Calculated properties

Task: estimate the LDA result for tetragonal ordered In0.2Al0.8P0.4As0.6 (space group I-4m2) (remark: without LO-TO splitting).
Answer: highest zone-center phonon 443 cm-1

Task: estimate the r2SCAN result for monoclinic Sc2In2P3F3 (space group C2) (uniaxially strained by -1.5% along [010]).
Answer: electron effective mass 0.28 m_e

Task: estimate the r2SCAN-L result for chalcopyrite silver aluminium telluride (+1.5% isotropic strain within the (100) plane).
Answer: hole mass (harmonic mean over directions) 0.344 m_e

Task: estimate the HSE06 result for monoclinic trizinc divanadate (space group C2/m).
Answer: formation energy -2.00 eV/atom

Q: What does r2SCAN give for Co3NiAl2 (space group Cm) (-0.8% biaxial strain in the (100) plane)?
A: The volume is 11.7 Å³/atom.

Q: What does HSE06 give for monoclinic HfAl2F8 (space group C2/m) (lattice parameters set to HfGa2F8 values)?
A: The calculated smallest direct gap is 4.030 eV and the hole mass (harmonic mean over directions) is 1.783 m_e.

Task: estimate the PBEsol result for Cs2KVBr6 (space group Fm-3m) (spins alternating (111) planes).
Answer: volume 34.8 Å³/atom

Task: estimate the PBEsol result for tetragonal Ti8Ru (space group I4/mmm) (under 12 GPa).
Answer: calculated band gap 0.00 eV